DFT results

r2SCAN+rVV10 gives NpAcBa2S6 in #14 a Np–S nearest-neighbor distance of 2.60 Å, an Ac–S nearest-neighbor distance of 2.91 Å and a Ba–S nearest-neighbor distance of 3.13 Å. r2SCAN+rVV10 gives ZnCaRbCl5 in #15 a Zn–Cl nearest-neighbor distance of 2.26 Å, a Ca–Cl nearest-neighbor distance of 2.61 Å and a Rb–Cl nearest-neighbor distance of 3.14 Å. r²SCAN gives Cd3Y in #225 a d_NN(Cd–Cd) of 3.09 Å and an Y–Cd nearest-neighbor distance of 3.09 Å. r²SCAN predicts that Mn3Ge in Pmmn has a Mn–Ge nearest-neighbor distance of 2.63 Å and a d_NN(Mn–Mn) of 2.64 Å. r2SCAN+rVV10 gives Fr2TeSe8 in #2 a d_NN(Se–Se) of 2.33 Å, a Te–Se nearest-neighbor distance of 2.81 Å and a Fr–Se nearest-neighbor distance of 3.59 Å. r²SCAN gives Rh4NiLa2P3 in #115 a Rh–P nearest-neighbor distance of 2.35 Å, a Ni–Rh nearest-neighbor distance of 2.40 Å and a La–Ni nearest-neighbor distance of 3.14 Å. r²SCAN gives Pd2YCaP2 in #164 a Pd–P nearest-neighbor distance of 2.37 Å, an Y–P nearest-neighbor distance of 3.03 Å and a Ca–Pd nearest-neighbor distance of 3.11 Å. r2SCAN+rVV10 predicts that C28H32N2Si2 in #2 has a N–H nearest-neighbor distance of 1.01 Å, a H–C nearest-neighbor distance of 1.08 Å, a d_NN(C–C) of 1.22 Å, a N–C nearest-neighbor distance of 1.38 Å and a Si–C nearest-neighbor distance of 1.83 Å. r²SCAN predicts that Na2Np2VS6 in C2/m has a V–S nearest-neighbor distance of 2.53 Å, a Np–S nearest-neighbor distance of 2.70 Å and a Na–S nearest-neighbor distance of 2.87 Å. r²SCAN predicts that Ga2AgPd8 in #12 has a Pd–Ga nearest-neighbor distance of 2.51 Å and a Pd–Ag nearest-neighbor distance of 2.66 Å. r2SCAN+U predicts that Ti4SrO8 in #12 has a Ti–O nearest-neighbor distance of 1.96 Å and a Sr–O nearest-neighbor distance of 2.56 Å. r2SCAN+rVV10 gives C11H12N2OS in #2 a H–N nearest-neighbor distance of 1.03 Å, a C–H nearest-neighbor distance of 1.08 Å, a C–O nearest-neighbor distance of 1.22 Å, a C–N nearest-neighbor distance of 1.31 Å, a d_NN(C–C) of 1.39 Å and a C–S nearest-neighbor distance of 1.73 Å. r²SCAN predicts that CuNi3 in #25 has a d_NN(Cu–Cu) of 2.46 Å and a d_NN(Ni–Ni) of 2.46 Å. r²SCAN gives Zr6B2CS3 in C2/m a Zr–C nearest-neighbor distance of 2.36 Å, a Zr–B nearest-neighbor distance of 2.37 Å and a Zr–S nearest-neighbor distance of 2.68 Å. r²SCAN gives ordered Ti3In0.5Al0.5 in #187 a d_NN(Ti–Ti) of 2.86 Å, a Ti–Al nearest-neighbor distance of 2.89 Å and a Ti–In nearest-neighbor distance of 2.91 Å. r²SCAN gives Au6MgGe in #123 a d_NN(Au–Au) of 2.89 Å, a Mg–Au nearest-neighbor distance of 2.89 Å and an Au–Ge nearest-neighbor distance of 2.91 Å.